YScSbSe in R3m
functional: r2SCAN+rVV10
DOS(EF): 0.46 per eV per atom

Ta2PtSe4S2 in C2/m
functional: r2SCAN+rVV10
DOS(EF): 0.13 per eV per atom

CsRb2Cu2Cl6 in C2/m
functional: r2SCAN+U+rVV10
DOS(EF): 0.51 per eV per atom

Sc2Co2Si in C2/c
functional: r2SCAN
DOS(EF): 0.46 per eV per atom